When AlLi₃O₅Si (Pna2₁, no. 33) is calculated with DFT-r2SCAN, the average on-site IFC (Li) is 77 N/m, the average on-site IFC (Al) is 465 N/m, the average on-site IFC (Si) is 750 N/m and the average on-site IFC (O) is 303 N/m.
We ran DFT-r2SCAN on the barium lanthanum platinum oxide BaLa₂PtO₅ (P4/mbm, no. 127) and found that its average on-site IFC (Ba) is 64 N/m, its average on-site IFC (La) is 196 N/m, its average on-site IFC (Pt) is 420 N/m and its average on-site IFC (O) is 150 N/m.
When the rubidium terbium sulfide RbTbS₂ (R3̄m, no. 166) is calculated with r2SCAN+rVV10, the average on-site IFC (Rb) is 40 N/m, the average on-site IFC (Tb) is 135 N/m and the average on-site IFC (S) is 96 N/m.
When stannite-type Ag₂S₄SnZn is calculated with DFT-r2SCAN, the average on-site IFC (Ag) is 46 N/m, the average on-site IFC (Zn) is 97 N/m, the average on-site IFC (Sn) is 214 N/m and the average on-site IFC (S) is 130 N/m.
When N₂Nd₄Se₃ (C2/c, no. 15) is calculated with DFT-r2SCAN, the average on-site IFC (Nd) is 159 N/m, the average on-site IFC (N) is 175 N/m and the average on-site IFC (Se) is 82 N/m.
When ordered GeSe₀.₇₅S₀.₂₅ (P1̄, no. 2) is calculated with r2SCAN+rVV10, the average on-site IFC (Ge) is 93 N/m, the average on-site IFC (Se) is 105 N/m and the average on-site IFC (S) is 105 N/m.
When the cesium cobalt chloride Cs₃CoCl₅ (I4/mcm, no. 140) is calculated with r2SCAN+U+rVV10, the average on-site IFC (Cs) is 29 N/m, the average on-site IFC (Co) is 162 N/m and the average on-site IFC (Cl) is 55 N/m.
We ran r2SCAN+rVV10 on Bi2ZnF12 (P-1) and found that its average on-site IFC (Bi) is 626 N/m, its average on-site IFC (Zn) is 167 N/m and its average on-site IFC (F) is 132 N/m.
When Ca₂GaO₆Sb (P2₁/c, no. 14) is calculated with DFT-r2SCAN, the average on-site IFC (Ca) is 134 N/m, the average on-site IFC (Ga) is 242 N/m, the average on-site IFC (Sb) is 607 N/m and the average on-site IFC (O) is 204 N/m.
We ran r2SCAN+U on grattarolaite (Fe₃O₇P) and found that its average on-site IFC (Fe) is 291 N/m, its average on-site IFC (P) is 969 N/m and its average on-site IFC (O) is 294 N/m.
We ran DFT-r2SCAN on Ca4Al6O12Te (I-43m) and found that its average on-site IFC (Ca) is 117 N/m, its average on-site IFC (Al) is 482 N/m, its average on-site IFC (O) is 287 N/m and its average on-site IFC (Te) is 61 N/m.
We ran DFT-r2SCAN on Na5PuO6 (C2/m) and found that its average on-site IFC (Na) is 66 N/m, its average on-site IFC (Pu) is 822 N/m and its average on-site IFC (O) is 156 N/m.
When the cesium copper bromide Cs₃Cu₂Br₅ (Pnma, no. 62) is calculated with r2SCAN+rVV10, the average on-site IFC (Cs) is 27 N/m, the average on-site IFC (Cu) is 66 N/m and the average on-site IFC (Br) is 51 N/m.
We ran DFT-r2SCAN on the indium hafnium oxide In₂HfO₅ (Pnma, no. 62) and found that its average on-site IFC (In) is 196 N/m, its average on-site IFC (Hf) is 487 N/m and its average on-site IFC (O) is 201 N/m.
When Pb2VO2F5 (P-1) is calculated with DFT-r2SCAN, the average on-site IFC (Pb) is 93 N/m, the average on-site IFC (V) is 666 N/m, the average on-site IFC (O) is 249 N/m and the average on-site IFC (F) is 90 N/m.
We ran DFT-r2SCAN on LaZnPO (P4/nmm) and found that its average on-site IFC (La) is 181 N/m, its average on-site IFC (Zn) is 79 N/m, its average on-site IFC (P) is 114 N/m and its average on-site IFC (O) is 142 N/m.